Compound & Symmetry & Functional & Result \\
\hline
Y6BiS4 & Cmcm & r2SCAN & formation energy from the elements -1.9 eV/atom \\
SrMg2BiSb & P3m1 & r²SCAN+rVV10 & DOS effective mass md* of the conduction band 1.2 m0; electron effective density of states (Nc) at 300 K 3.2e+19 cm⁻³; energy separation to the next conduction band 1.01 eV; hole mass 0.48 m0; mdh* 0.93 m0; effective density of states at the valence band edge at 300 K 2.2e+19 cm⁻³ \\
Ag4Zn8Al & Pmm2 & r2SCAN & average volume of silver atoms by Bader partitioning 18.2 Å^3; average volume of zinc atoms by Bader partitioning 14.6 Å^3; average volume of aluminum atoms by Bader partitioning 14.6 Å^3 \\
MoMnIrSi & F-43m & r2SCAN & imaginary dielectric function ε2 (interband only) at 0.5 eV 14; imaginary dielectric function ε2 (interband only) at 0.75 eV 10; imaginary dielectric function ε2 (interband only) at 1 eV 19; imaginary dielectric function ε2 (interband only) at 1.25 eV 15; imaginary dielectric function ε2 (interband only) at 1.5 eV 14; imaginary dielectric function ε2 (interband only) at 2 eV 24 \\
Y3RhPt2In3 & P-62m & r2SCAN & closest Rh–In contact distance 2.73 Å; closest Pt–In contact distance 2.89 Å; closest Y–Pt contact distance 3.01 Å \\
Sc2ZrPt3 & Cmmm & r2SCAN & formation energy from the elements -1.2 eV/atom \\
Ti3ReRh2 & P4/mmm & r2SCAN & Re(ε) at 633 nm 9.8; ε2 at 633 nm 29 \\
Cr3Mn3Ni16Si7 & R3m & r2SCAN & silicon 3p occupation number per atom 3.3; occupied Si 3p band center relative to the Fermi level -4.71 eV \\
Ni4Ir2GaSi & P-4m2 & r2SCAN & magnitude of the Ir spin magnetic moment with spin-orbit coupling 0.26 μ_B; total spin moment (SOC included) 2.55 μB per formula unit \\
FrGeF5 & Imma & r2SCAN & EFG tensor eigenvalue Vzz for Fr 7.09 ×10²¹ V/m²; francium electric field gradient (EFG) asymmetry parameter 0.21; EFG tensor eigenvalue Vzz for Ge 16.8 ×10²¹ V/m²; germanium electric field gradient (EFG) asymmetry parameter 0.02; Ge quadrupolar coupling magnitude 79.8 MHz; highest nuclear quadrupole resonance frequency of germanium 13.3 MHz \\
ScPd7Sb2 & I4/mmm & r2SCAN & mean Bader effective charge QB of Sc 1.67 e; mean Bader effective charge QB of Pd -0.40 e; mean Bader effective charge QB of Sb 0.57 e \\
Pd2Zn6Al & C2/m & r2SCAN & C44 34.1 GPa; C55 57.2 GPa; C66 26.4 GPa; C15 4.7 GPa; C25 8.2 GPa; C35 -17.0 GPa \\